| compound | case | theory | remark | size of the quadrupole coupling C_Q of ¹¹⁵In (mean over the 11 sites where it's bonded to 5 O) [MHz] |
|---|---|---|---|---|
| amorphous In-Ga-Zn oxide (In:Ga:Zn = 2:1:1) | metal with a share of the trapped electrons at interstitial H (charge -1; with two electrons trapped on metals) | r2SCAN | such values missed their lab check, which had only other elements; a learned potential made the glass; most sites may ionize in a larger cell; some sites aren't minima in HSE06; most sites include a lasting rearrangement of the glass; most sites are probably less stable than at charge +1 | 237 |